DFT results

Measurements on unstrained CaF2 (Fm-3m) find an electronic permittivity of 2.04. When CaF2 in Fm-3m ((111) biaxial strain, ε = +0.5%) is calculated with LDA, the softest optical mode frequency at q = 0 (negative if unstable) is 270.8 1/cm and the average electronic part of the relative permittivity is 2.366.

We ran PBE+D3(BJ) on HLiS in Pmc2_1 (-1% strain applied along the [010] axis) and found that its computed bandgap is 3.42 eV.

When O6SnSr2Zr in I4/m ((100) biaxial strain, ε = -0.8%) is calculated with MACE-MPA-0 (machine-learned potential), the strain energy per atom is 1.638 meV/atom and the average in-plane normal stress (+ tensile, − compressive) is -2.367 GPa.

We ran EAM (force field) on tetrataenite (FeNi) and found that its softest optical mode frequency at q = 0 (negative if unstable) is 376.3 1/cm.

When Fe2Na4O5Rb2 in P4_2/mnm is calculated with PBE+U, the computed Eg sampled on the k-grid (possibly larger than the full-zone gap, set to 0 when less than 0.1 eV) is 1.94 eV.

We ran PET-OMat-S (machine-learned potential) on ordered Cd0.5Zn0.5Te in P3m1 ((0001) biaxial strain, ε = -0.8%) (remark: without LO-TO splitting) and found that its highest-frequency Γ mode without LO–TO splitting is 167 1/cm.

When GdCoNi4 in Cmmm (+0.5% uniaxial strain along [100]) is calculated with GGA-PBEsol, the density of states within about 0.2 eV of the Fermi energy is 1.204 states/eV per atom, the spin polarization near EF is -53.54 %, the largest single-site spin moment (m_max) is 6.718 μB, the strain energy per atom is 0.190 meV/atom and the uniaxial tensile stress (negative in compression) is 0.902 GPa.

When ReSeTe in P-3m1 is calculated with r²SCAN, the computed bandgap is 0.00 eV.

When Ge5Ta3 in Pmmm is calculated with revTPSS, the density of states within about 0.2 eV of the Fermi energy is 0.450 states/eV per atom.

We ran r²SCAN+D3(BJ) on Cd3Br4Cl2 in P-1 (-2.4% biaxial strain in the (100) plane) and found that its lattice parameter a is 6.704 angstrom, its unit cell dimension b is 6.655 angstrom, its c-axis length is 6.661 angstrom, its theoretical density is 4.987 g/cm^3, its avg. NN distance rNN is 2.692 angstrom and its shortest center-to-vertex distance in the Br coordination polyhedron is 2.753 angstrom.

We ran PBE+D3(BJ) on Mo2Te8VW in Pm ((001) biaxial strain, ε = +0.5%) and found that its first-shell Te bond distance (max.) is 2.821 angstrom and its out-of-plane strain ε⊥ for the (001) orientation is -0.371 %.

We ran GGA-PBE on MgZnSi2N4 in Pc (+1.8% shear strain between [010] and [001]) and found that its avg. NN distance rNN is 1.832 angstrom, its shortest center-to-vertex distance in the Mg coordination polyhedron is 2.071 angstrom and its first-shell Mg bond distance (max.) is 2.127 angstrom.

When NbS7SeW3 in P3m1 (+0.8% strain applied along the [11-20] axis) is calculated with GFN1-xTB (tight binding), the density of states within about 0.4 eV of the Fermi energy is 0.251 states/eV per atom, the strain energy per atom is 0.606 meV/atom and the uniaxial tensile stress (negative in compression) is 1.320 GPa.

When InNPSc in P3m1 is calculated with GGA-PBE, the C13 is 55.23 GPa, the C33 is 133.2 GPa and the C44 is 21.99 GPa.

We ran RPBE on ordered NbS0.5Se1.5 in P-6m2 ((0001) plane strained biaxially by +1.5%, remaining dimensions unchanged) and found that its computed bandgap is 0.00 eV.

When Na5SrCaP3 in I-4m2 is calculated with PET-OMat-S+D3(BJ) (machine-learned potential) (remark: without LO-TO splitting), the highest-frequency Γ mode without LO–TO splitting is 261 1/cm.

When Pb2TiNbO6 in P4/mmm is calculated with SevenNet-l3i5 (machine-learned potential), the atomic volume is 13.2 Å^3/atom.

When Pb6S5Se in P-6m2 is calculated with GGA-PBEsol, the formation energy per atom is -0.46 eV per atom.

When SnSi2 in P6/mmm is calculated with PET-OMat-S (machine-learned potential), the energy relative to the Cm phase is 264.4 meV/atom.

When CuHfF6 in P-1 is calculated with GGA-PBEsol, the lattice parameter a is 5.617 angstrom, the unit cell dimension b is 5.620 angstrom, the c-axis length is 5.622 angstrom, the theoretical density is 4.696 g/cm^3, the avg. NN distance rNN is 1.991 angstrom and the shortest center-to-vertex distance in the F coordination polyhedron is 1.989 angstrom.

When AgCrF6Ni in C2/c is calculated with PBE+U, the largest single-site spin moment (m_max) is 2.900 μB.

When AuBiF2H2 in R3m is calculated with PBE+D3 (remark: without LO-TO splitting), the highest-frequency Γ mode without LO–TO splitting is 1035 1/cm.

When FeHg13 in C2/m is calculated with GGA-PBE (remark: doubtful: it includes the strain energy of another functional's geometry), the formation energy per atom is 0.17 eV per atom.

We ran rev-vdW-DF2 on B2NP in P-6m2 and found that its formation energy per atom is 0.11 eV per atom.

When LuO4Ta (phase not stated) is measured, the density is 9.75 g/cm³. We ran GGA-PBE on LuO4Ta in Cmmm and found that its theoretical density is 8.972 g/cm^3, its avg. NN distance rNN is 2.028 angstrom, its lattice parameter a is 6.857 angstrom, its unit cell dimension b is 7.071 angstrom, its c-axis length is 3.206 angstrom and its average distance from the Lu site to its 6 nearest neighbors is 2.198 angstrom.

We ran GGA-PBEsol on MnFe in Pm-3m and found that its magnetization M is 1.52 μ_B/atom.

When Ni2Si in Pnma is calculated with GGA-PBEsol, the density of states within about 0.4 eV of the Fermi energy is 0.418 states/eV per atom.

When ordered Cd0.125Hg0.125Zn0.75S in P3m1 is calculated with Stillinger-Weber (force field), the bulk elastic modulus is 82 GPa.

We ran GGA-PBEsol on Co3Ni2Si10 in C2/m (-2% strain applied along the [001] axis) and found that its density of states within about 0.4 eV of the Fermi energy is 0.209 states/eV per atom, its strain energy per atom is 4.786 meV/atom and its uniaxial tensile stress (negative in compression) is -6.054 GPa.

We ran PET-OMat-S (machine-learned potential) on ordered MoSi0.5Ge1.5 in Pm and found that its atomic volume is 15.6 Å^3/atom.

When HfO4W in Pmn2_1 ((001) plane strained biaxially by +2.4%, remaining dimensions unchanged) is calculated with GGA-PBE (remark: doubtful), the strain energy per atom is 20.89 meV/atom.

When Mg2HgZnTe4 in R3m is calculated with PBE0, the computed bandgap is 1.94 eV.